Task: estimate the WC result for YCu3AsP (P3m1) (1 + 1 superlattice).
Answer: density of states within about 0.4 eV of the Fermi level 0.114 states/eV per atom

Q: What does PBEsol give for MnNbCo4 (F-43m) (1 + 1 superlattice)?
A: The volume is 11.8 Å³ per atom.